When Re diffusion along the Σ11 (113)[1-10] symmetric tilt grain boundary in fcc Rh is calculated with RPBE (remark: the same calculation in r2SCAN missed its lab check), the Re–V pair migration energy along [1-10] (Rh sites) is 1.24 eV and the Re–V pair migration energy along [33-2] (Rh sites) is 2.25 eV.